We ran PET-MAD-S 1.6 (machine-learned potential) on Nb2Ta2VAl in C2/m and found that its compression modulus is 159 GPa.